DFT results

GaAl2As2Sb (I-4m2) (+0.75% uniaxial strain along [100]) was studied in DFT (PBEsol), where its average volume per atom equals 25 Å3/atom.
S3Se3Sn2Zr (P3m1) was studied in rVV10, where its average volume per atom equals 25 Å3/atom.
Within DFT (PBEsol), Zn2Be3Te5 (I-4m2) is found to have an average volume per atom of 24 Å3/atom.
In2GaAs3 (I-4m2) was studied in DFT (PBEsol), where its average volume per atom equals 26 Å3/atom.